Computed values

With PBE, we obtain for trigonal InGaAl₂N₄ (#156) (ε = +3% along [0001], all other strain components zero) (remark: doubtful) a direction-averaged optical dielectric constant of 6.199 and an orientationally averaged refractive index in the long-wavelength limit of 2.490. Calculations on Ba2TiRuO6 (Fm-3m) with PBEsol yield a lowest zone-centre optic mode frequency (negative when imaginary) of 128.3 cm⁻¹. With PBEsol, we obtain for a 2D sheet of O$_3$I a computed bandgap energy of 1.9 eV. Calculations on monoclinic GaAl$_5$As$_6$ (No. 8) (+1% uniaxial strain along [100]) with GFN1-xTB (tight binding) yield an E$_{strain}$ of 0.535 meV atom⁻¹ and a uniaxial stress (tension positive) of 0.783 GPa. Calculations on rocksalt NaCl with GW (G0W0 from PBE) yield a computed E$_g$ (direct) of 8.118 eV. In the lab, it shows a band gap of 8.5 eV (NaCl type). With HSE06@PBE, we obtain for tetragonal InNbO$_4$ (No. 115) a computed bandgap energy of 4.0 eV. With PW91, we obtain for tetragonal NbWO$_5$ (No. 107) a mean atomic volume of 19 A^3/atom. With TPSS, we obtain for trigonal Ti$_3$Nb$_3$C$_4$ (No. 164) a computed bandgap energy of 0.0 eV.